According to HSE06, the (100) surface of Ag2InBS4 (I-4) (13.9 Å film) has a surface energy of 0.60 J/m². According to LDA, a neutral vacancy on the Mn sublattice (V_Mn) in Cl6MgMn2 (C2/m, No. 12) (vs. pure elements, 36 atoms/cell) (remark: not the ground state; doubtful: it includes the strain energy of another functional's geometry) has a formation energy of 2.38 eV. At the HSE06 level, an Au substitutional on Ni (Au_Ni) in Al6CuNi2Pt3 (P2/m, No. 10) (site fraction 1/4) shows a density of states within about 0.4 eV of the Fermi level of 0.231 states/eV per atom. According to LDA, a Mg substitutional on Al (Mg_Al) (site 3 of 3) in Al3Ga4InN8 (Cm, No. 8) (site fraction 1/9) (remark: doubtful: it includes the strain energy of another functional's geometry) has a substitution energy of 3.03 eV. At the SOGGA11 level, neutral antisite Sn on the As sublattice (Sn_As) in As3Sn3Y10 (P-62m, No. 189) (vs. pure elements, 32 atoms/cell) (remark: doubtful: it includes the strain energy of another functional's geometry) shows a formation energy of 0.99 eV. According to HSE06, a Te substitutional on Sc (Te_Sc) in wolframite-type scandium tantalate (site fraction 1/8) has a lattice constant a of 4.864 Å, a lattice constant b of 5.700 Å, a lattice constant c of 5.133 Å, a mean distance from the doped site to its 6 nearest neighbours of 2.292 Å and a change in volume per atom of 2.009 %. According to PBEsol, the (11-20) surface plane of BaIr (P63/mmc, No. 194) (t_film = 5.3 Å) (remark: doubtful) has a work function of 1.74 eV. According to r²SCAN, the (010) surface of Ti2NbSn (Cmcm) (9.6 Å film) has a mean distance to the nearest neighbour of 2.760 Å, a distance between the film's outermost nuclei of 8.268 Å and a shortest distance between two atoms of 2.714 Å. At the r²SCAN level, a neutral vacancy on the Y sublattice (V_Y) (8-fold site) in CaMg5Y4 (P4/mmm, No. 123) (periodic cell with 40 atoms) shows a density of states within about 0.4 eV of the Fermi level of 0.939 states/eV per atom. According to PBEsol, a W substitutional on Mo (W_Mo) in HfMoSi (P31m, No. 157) (site fraction 1/9) has a density of states within about 0.4 eV of the Fermi level of 0.847 states/eV per atom. According to r²SCAN, As4Ga2In3Sb (R3m, No. 160) has a lattice constant a of 4.258 Å, a lattice constant c of 52.48 Å, a density of 5.472 g/cm³, a mean distance to the nearest neighbour of 2.557 Å and a shortest distance between two atoms of 2.453 Å. At the PBEsol level, Cu substituting for Zn in YZnGe (P63/mmc) (1 in 12) shows a density of states within about 0.4 eV of the Fermi level of 0.265 states/eV per atom. At the optPBE-vdW level, the (11-20) surface of MgCd2Zn2Se5 (R3m) (6.2 Å film) (remark: doubtful: it includes the strain energy of another functional's geometry) shows a surface energy of 0.45 J/m². According to HSE06+D3(BJ), a Cd substitutional on vanadium (Cd_V) in 1T-vanadium diselenide (site fraction 1/9) (remark: doubtful) has a net spin moment of the cell of 8.672 μB. According to LDA, a Li substitutional on Si (Li_Si) in B2 ruthenium monosilicide (site fraction 1/16) (remark: doubtful: it includes the strain energy of another functional's geometry) has a substitution energy of -0.15 eV. According to HSE06, a (110) surface slab of Ag2CuMg (~11 Å thick, outermost Ag replaced by Li) (remark: doubtful) has a density of states within about 0.2 eV of the Fermi level of 0.376 states/eV per atom. According to SevenNet-0 (machine-learned potential), the (110) surface plane of Cu2HgS4Sn (Pmn21, No. 31) (t_film = 10.1 Å) has a surface energy of 0.18 J/m². At the PET-OMAD-S (machine-learned potential) level, CaSn2S3 (I4/mmm) shows a bulk modulus of 58 GPa. According to r²SCAN+rVV10, HfSe8Ta2Ti (P-1, No. 2) has a mean distance from Hf to its 6 nearest neighbours of 2.639 Å. At the PBEsol level, Te substituting for As in BaPdAsO5 (C2/c) (1 in 4) (remark: doubtful) shows a theoretical widest gap near the Fermi level of 0.606 eV. At the r²SCAN+rVV10 level, a Ni substitutional on Cu (Ni_Cu) in Cu4MgY (F-43m, No. 216) (site fraction 1/16) shows a density of states within about 0.4 eV of the Fermi level of 0.474 states/eV per atom. According to HSE06, the (010) surface plane of Ag5BiPd6 (Cmmm, No. 65) (t_film = 18.7 Å) has a theoretical band gap of 0.00 eV. According to PBEsol, the (11-20) surface plane of AsLa2Sb (P63/mmc, No. 194) (t_film = 8.8 Å) has a surface energy of 0.94 J/m². At the PET-MAD-S 1.6 (machine-learned potential) level, CaO6RaSbSc (F-43m, No. 216) shows a highest zone-centre vibration of the computed cell of 747.5 cm⁻¹. According to r²SCAN+D3(BJ), a neutral Hf vacancy in HfSe5 (Cmcm) (36-atom cell) (remark: doubtful: the moment doesn't fit the electron count, so bands are partly filled on this k-mesh) has a net spin moment of the cell of 1 μB and a largest spin moment on one atom of 0.151 μB. At the r²SCAN level, CuLaMgP2 (P3m1, No. 156) shows a hole mass (harmonic mean over directions) of 0.418 m_e. According to PBEsol, the neutral H interstitial (H_i) in Cd2InO6Sb (R3, No. 146) (vs. pure elements, 30 atoms/cell) has a formation energy of 0.16 eV. At the PBEsol level, the (010) surface plane of S2SnSr (P21/m, No. 11) (t_film = 10.4 Å) shows an ionization potential of 3.83 eV. At the PBEsol level, the (110) surface plane of c-boron phosphide (t_film = 19.2 Å) shows an electron affinity of 5.21 eV. According to HSE06, neutral antisite Ca on the Zn sublattice (Ca_Zn) in Ca2Pt4Si3Zn (P-4m2, No. 115) (periodic cell with 40 atoms) has a density of states within about 0.4 eV of the Fermi level of 0.415 states/eV per atom. According to r²SCAN, Si substituting for Ga (12-fold site) in YCu4Ga6 (P-6m2) (16.7% Si) has a lattice constant a of 6.989 Å, a lattice constant c of 3.923 Å, a mean distance from the doped site to its 12 nearest neighbours of 2.787 Å and a change in volume per atom of -0.858 %. At the HSE06 level, the (010) surface plane of Au4Bi3Sn2 (C2/m, No. 12) (t_film = 6.3 Å) shows a density of states within about 0.2 eV of the Fermi level of 0.316 states/eV per atom.